Crystal & Symmetry & Case & Method & Near-Fermi-level density of states (DOS, window half-width ≈ 0.2 eV) [states/eV per atom] \\
\hline
Al (aluminum) & P4$_1$32, #213 & (001) facet, 5.2 Å thick film & r2SCAN+D4 & 0.385 \\